Calculated properties

When the (118) ZrGa2 surface (I4_1/amd, no. 141) is calculated with r²SCAN+rVV10, the WF is 4.19 eV.